DFT results

rev-vdW-DF2 gives HfSeTe (P2₁/m, no. 11) a density of states within about 0.2 eV of the Fermi energy of 0.149 states/eV per atom.

DFT (PBEsol) predicts that the (100) Al₂Ni surface (I4/mmm, no. 139) (thickness t = 10.0 Å) has a density of states within about 0.2 eV of the Fermi energy of 0.571 states/eV per atom.

HSEsol gives the (110) surface of Nb6CP2 (C2/m) (9.5 Å film) a density of states within about 0.2 eV of the Fermi energy of 0.529 states/eV per atom.

DFT (PBEsol) predicts that the (110) InAg₂Y surface (Fm-3m, no. 225) (thickness t = 7.3 Å) has a density of states within about 0.2 eV of the Fermi energy of 0.633 states/eV per atom.

r2SCAN+rVV10 gives the (11-20) MoTi₃C₄ surface (R-3m, no. 166) (thickness t = 6.1 Å) a density of states within about 0.2 eV of the Fermi energy of 0.418 states/eV per atom.

DFT (r2SCAN) predicts that the (100) SnIrCa surface (P4/nmm, no. 129) (thickness t = 11.0 Å) has a density of states within about 0.2 eV of the Fermi energy of 0.524 states/eV per atom.

r2SCAN+SOC gives TiTa₃C₄ (R-3m, no. 166) a density of states within about 0.2 eV of the Fermi energy of 0.289 states/eV per atom.

DFT (r2SCAN) predicts that the (110) Al₅Ni₂CoRu₂ surface (P4mm, no. 99) (thickness t = 8.3 Å) has a density of states within about 0.2 eV of the Fermi energy of 0.490 states/eV per atom.

DFT (PBEsol) gives a (100) slab of PdLa₃ (approximately 7 Å thick, with Y on the outermost La sites) a density of states within about 0.2 eV of the Fermi energy of 1.205 states/eV per atom.

DFT-LDA predicts that the (001) AlY surface (Cmcm, no. 63) (thickness t = 8.8 Å) has a density of states within about 0.2 eV of the Fermi energy of 0.840 states/eV per atom.

DFT (r2SCAN) predicts that the (101) surface of Pt4GaSn (P4/mmm) (6.8 Å film) (remark: doubtful) has a density of states within about 0.2 eV of the Fermi energy of 0.395 states/eV per atom.

r2SCAN+rVV10 predicts that the (100) InNi₂Zr₂ surface (Cmmm, no. 65) (thickness t = 7.8 Å) has a density of states within about 0.2 eV of the Fermi energy of 0.885 states/eV per atom.

r2SCAN+rVV10 gives a two-dimensional crystal of TiNb₂Se₆ (C2/m, no. 12) (2-layer) a density of states within about 0.2 eV of the Fermi energy of 0.567 states/eV per atom.

hybrid DFT (HSE06) gives the (11-20) Hf₄C₃ surface (R-3m, no. 166) (thickness t = 6.5 Å) a density of states within about 0.2 eV of the Fermi energy of 0.312 states/eV per atom.

SG4 predicts that the (11-20) VHf₂CN₂ surface (P3m1, no. 156) (thickness t = 9.4 Å) has a density of states within about 0.2 eV of the Fermi energy of 0.393 states/eV per atom.

r2SCAN+SOC gives the (10-10) Au₃Sc₄Ge surface (R-3m, no. 166) (thickness t = 5.5 Å) a density of states within about 0.2 eV of the Fermi energy of 0.647 states/eV per atom.

DFT (PBEsol) predicts that the (11-20) CrAuTe₂ surface (R-3m, no. 166) (thickness t = 9.9 Å) has a density of states within about 0.2 eV of the Fermi energy of 0.251 states/eV per atom, a spin polarization ratio near the Fermi energy of 72.44 % and a maximum local spin moment of 3.328 μB.

DFT-LDA gives the (001) surface of Zr4In2N (I41/amd) (13.8 Å film) a density of states within about 0.2 eV of the Fermi energy of 0.720 states/eV per atom.

HISS gives the (10-11) Ga₃Pt₃Sc surface (R-3, no. 148) (thickness t = 11.0 Å) a density of states within about 0.2 eV of the Fermi energy of 0.288 states/eV per atom.

DFT (PBEsol) predicts that a (10-10) slab of Au₂MgCa (~9 Å thick, indexed on the ordered crystal's axes) has a density of states within about 0.2 eV of the Fermi energy of 0.423 states/eV per atom.

HISS gives MoAl4 (I4/m) a density of states within about 0.2 eV of the Fermi energy of 0.398 states/eV per atom.

hybrid DFT (HSE06) gives GaNi₂Y (P6₃/mmc, no. 194) a density of states within about 0.2 eV of the Fermi energy of 0.421 states/eV per atom.

DFT (r2SCAN) gives the (010) surface of La2Ni2Ga (C2/c) (11.0 Å film) a density of states within about 0.2 eV of the Fermi energy of 0.770 states/eV per atom.

TASK gives CuBa₂N₂ (I4/mmm, no. 139) a density of states within about 0.2 eV of the Fermi energy of 0.721 states/eV per atom.